Calculated properties

crystal, space group, method, result
MoTa3, "Pmma, orthorhombic", r2SCAN, electric field gradient (EFG) V_zz at molybdenum nuclei 0.55 ×10²¹ V/m²; molybdenum electric field gradient (EFG) asymmetry parameter 0.65; modulus of the molybdenum nuclear quadrupole coupling e²Qq/h 0.293 MHz; highest-frequency Mo NQR line 0.082 MHz
Ca2Zn3Ga2, C2/m, r2SCAN, unscreened free-carrier plasma energy ħω_p 5.22 eV; minimum Drude plasma frequency over polarization directions 3.84 eV; lowest volume plasmon energy E_p 12.50 eV; localised surface plasmon Q factor (−ε_1/ε_2) for 633 nm light 0.56; solar absorptance at zero transmittance 33 %; luminous transmittance of a 10 nm thick film 25 %
AgCu3Sn4Sr2, "P-4m2, tetragonal", r2SCAN, worst-axis ρ_0λ 19.8 ×10⁻¹⁶ Ω m²
AlMgPt, "Pnma, orthorhombic", r2SCAN, intensity reflection coefficient at 450 nm 60 %; intensity reflection coefficient at 550 nm 70 %; intensity reflection coefficient at 633 nm 74 %; intensity reflection coefficient at 650 nm 74 %